First-principles data

diamond cubic Si in Fd-3m, No. 227, defect pair of a single vacancy and hydrogen at an interstitial site, charge 0, spin 1/2, about Cs symmetry, nucleus: Si with 4 Si at 2.36 Å, 3.8 Å from the atom with the most spin by PBEsol on HSE06 geometries (remark: the isotropic part lacks core polarization) → Fermi-contact hyperfine coupling a for silicon-29 -22.4 MHz, ²⁹Si anisotropic hyperfine parameter b (with A∥ = a + 2b) -4.38 MHz